Computed values

Si(100)-(2×1), with one H on each dimer atom, ordered monolayer of the alkyne C14H26 (Si-H* + R-C≡CH → Si-CH=CHR*, R = dodecyl), 3.38 molecules per nm², 2 per cell
functional: rev-vdW-DF2
remark: this kind of calculation missed its lab check; such tilts were far too large
average chain tilt angle with respect to the surface normal: 56 deg

bare Ag(111) surface, ordered monolayer of the carboxylic acid C19H38O2 (R-COOH → RCOO* + ½ H2, R = octadecyl), coverage 3.97 molecules nm⁻², 2 per surface cell
functional: rev-vdW-DF2
remark: this kind of calculation missed its lab check; such tilts were far too large
average chain tilt angle with respect to the surface normal: 49.5 deg

unfunctionalized TiN(100), ordered monolayer of the amine C12H27N (R-NH2 → RNH2*, R = dodecyl), coverage 3.2 molecules nm⁻², 2 per surface cell
functional: rev-vdW-DF2
remark: this kind of calculation missed its lab check; such tilts were far too large
average chain tilt angle with respect to the surface normal: 56.5 deg

bare Cu(111) surface, ordered monolayer of the thiol C11H22S (R-SH → RS* + ½ H2, R = undec-10-enyl), coverage 5.21 molecules nm⁻², 2 per surface cell
functional: rev-vdW-DF2
remark: this kind of calculation missed its lab check; without the metal adatoms that real thiolates bind; such tilts were far too large
average chain tilt angle with respect to the surface normal: 32 deg

unfunctionalized Cu2O(111), ordered monolayer of the phosphonic acid C18H39O3P (R-PO(OH)2 → RPO3H* + H*, R = octadecyl, H* on a surface anion), coverage 4.84 molecules nm⁻², 3 per surface cell
functional: rev-vdW-DF2
remark: this kind of calculation missed its lab check; such tilts were far too large; a non-stoichiometric surface may be more stable; not every molecule is bonded to the surface; protons moved, so the layer isn't quite the equation's product; includes a rearrangement of the surface
average chain tilt angle with respect to the surface normal: 32.3 deg

silanol-terminated alpha-quartz SiO2(0001) (9.7 OH nm⁻², all geminal), ordered monolayer of the aminosilane C10H17NSi (O-H* + R-SiMe2(NMe2) → O-SiMe2R* + HNMe2, R = phenyl), coverage 2.44 molecules nm⁻², 2 per surface cell
functional: rev-vdW-DF2
remark: this kind of calculation missed its lab check; such tilts were far too large
average chain tilt angle with respect to the surface normal: 51.5 deg

bare m-ZrO2(-111) surface, ordered monolayer of the alcohol C12H26O (R-OH → RO* + H*, R = dodecyl, H* on a surface anion), coverage 4.51 molecules nm⁻², 2 per surface cell
functional: rev-vdW-DF2
remark: this kind of calculation missed its lab check; such tilts were far too large; protons moved, so the layer isn't quite the equation's product
average chain tilt angle with respect to the surface normal: 41 deg

bare m-WO3(001) surface, ordered monolayer of the phosphonic acid C18H39O3P (R-PO(OH)2 → RPO3H* + H*, R = octadecyl, H* on a surface anion), coverage 3.69 molecules nm⁻², 2 per surface cell
functional: rev-vdW-DF2
remark: this kind of calculation missed its lab check; such tilts were far too large; protons moved, so the layer isn't quite the equation's product
average chain tilt angle with respect to the surface normal: 50.5 deg

bare m-HfO2(001) surface, ordered monolayer of the phosphonic acid C11H25O3P (R-PO(OH)2 → RPO3H* + H*, R = undecyl, H* on a surface anion), coverage 2.53 molecules nm⁻², 2 per surface cell
functional: rev-vdW-DF2
remark: this kind of calculation missed its lab check; such tilts were far too large; protons moved, so the layer isn't quite the equation's product; includes a rearrangement of the surface
average chain tilt angle with respect to the surface normal: 63.5 deg

bare W(110) surface, ordered monolayer of the thiol C12H10S (R-SH → RS* + ½ H2, R = biphenyl-4-yl), coverage 4.04 molecules nm⁻², 2 per surface cell
functional: rev-vdW-DF2
remark: this kind of calculation missed its lab check; such tilts were far too large
average chain tilt angle with respect to the surface normal: 30 deg

bare wurtzite ZnO(10-10), ordered monolayer of the phosphonic acid C8H19O3P (R-PO(OH)2 → RPO3H* + H*, R = octyl, H* on a surface anion), coverage 2.39 molecules nm⁻², 2 per surface cell
functional: rev-vdW-DF2
remark: this kind of calculation missed its lab check; such tilts were far too large; protons moved, so the layer isn't quite the equation's product
average chain tilt angle with respect to the surface normal: 63 deg

bare anatase TiO2(101), ordered monolayer of the amine C18H39N (R-NH2 → RNH2*, R = octadecyl), 5.17 molecules per nm², 2 per cell
functional: rev-vdW-DF2
remark: this kind of calculation missed its lab check; such tilts were far too large
average chain tilt angle with respect to the surface normal: 26.5 deg

pristine α-Al2O3(0001), ordered monolayer of the alcohol C12H26O (R-OH → RO* + H*, R = dodecyl, H* on a surface anion), coverage 3.41 molecules nm⁻², 2 per surface cell
functional: rev-vdW-DF2
remark: this kind of calculation missed its lab check; such tilts were far too large
average chain tilt angle with respect to the surface normal: 54.5 deg

bare Mo(110) surface, ordered monolayer of the thiol C8H18S (R-SH → RS* + ½ H2, R = octyl), coverage 4.09 molecules nm⁻², 2 per surface cell
functional: rev-vdW-DF2
remark: this kind of calculation missed its lab check; such tilts were far too large
average chain tilt angle with respect to the surface normal: 45 deg

bare Ru(0001), ordered monolayer of the thiol C12H10S (R-SH → RS* + ½ H2, R = biphenyl-4-yl), 4.54 molecules per nm², 2 per cell
functional: rev-vdW-DF2
remark: this kind of calculation missed its lab check; such tilts were far too large
average chain tilt angle with respect to the surface normal: 9.5 deg

bare Co(0001) surface, ordered monolayer of the alkyne C6H10 (R-C≡CH → RCC* + ½ H2, R = butyl), coverage 5.44 molecules nm⁻², 2 per surface cell
functional: rev-vdW-DF2
remark: this kind of calculation missed its lab check; such tilts were far too large
average chain tilt angle with respect to the surface normal: 24.5 deg

bare Au(111), ordered monolayer of the thiol C4H10S (R-SH → RS* + ½ H2, R = butyl), 3.92 molecules per nm², 2 per cell
functional: rev-vdW-DF2
remark: this kind of calculation missed its lab check; without the metal adatoms that real thiolates bind; such tilts were far too large; without the herringbone reconstruction
average chain tilt angle with respect to the surface normal: 45 deg